Calculated properties

r²SCAN+rVV10 gives a surface Co atom (bonded to 9 Co, and to 2 N of the adsorbate; level with the adsorbate-free surface's top heavy atom) beside intact adsorbed N2O on bare Co(0001) (coverage 1.19 per nm²) (remark: at best metastable, as a reacted form is lower) a smallest bonded Co–Co distance of 2.39 angstrom, a d_max(Co–Co) of 2.64 angstrom, a shortest surface–adsorbate Co–N distance of 2.00 angstrom and a Co-N bond length to adsorbate (max) of 2.09 angstrom.